First-principles data

Within r2SCAN ΔSCF on r2SCAN+rVV10 geometries, a surface O atom (bonded to H and 2 Al, and to Al of the adsorbate; 0.1 Å above the adsorbate-free surface's top heavy atom; one of 2 alike) beside the adsorbed product of the step O-H* + AlBr3 → O-AlBr2* + HBr on hydroxylated α-Al2O3(0001) (15.3 bridging OH/nm²) (adsorption density 0.73 nm⁻²) (remark: its lab check passed, but had no case like this; the product may have lower forms) is found to have an EB(O 1s) (adsorbate-free surface E_vac = 0, calibrated to one experimental line) of 536.58 eV, an O 1s CLS relative to the substrate component of 2.34 eV, an initial-state contribution to the O 1s core-level shift relative to the substrate peak of 1.80 eV and an O 1s final-state shift vs. the substrate line of 0.54 eV.
An O atom (bonded to Ru; one of 3 alike) of intact adsorbed RuO4 on fluorine-terminated m-HfO2(001) with a bridging F density of 7.6 nm⁻² (adsorption density 0.95 nm⁻²) was studied in PBEsol ΔSCF on r2SCAN+rVV10 geometries (remark: its lab check passed, but had no case like this; one of several forms of this termination; the surface is metastable, as it has a lower form; less sure, as electrons probably drifted into a level that the hole pulls down), where its EB(O 1s) (adsorbate-free surface E_vac = 0, calibrated to one experimental line) equals 538.16 eV and its O 1s CLS relative to the substrate component equals 1.64 eV.